According to r2SCAN+rVV10, IrIn6Sb2 in P-62m, no. 189 has a CIELAB lightness L* of 85, a CIELAB a* of 0.00, a b* of 3 and a colour coordinate C* (CIELAB) of 3.
At the DFT (r2SCAN) level, ScMg2Al in Pmmm, no. 47 shows a CIELAB lightness L* of 80, a CIELAB a* of 0.00, a b* of 4 and a colour coordinate C* (CIELAB) of 4.